At the r2SCAN+rVV10 level, Sn2GeO6 (P42/mnm) shows a V/N of 11.1 Å3/atom.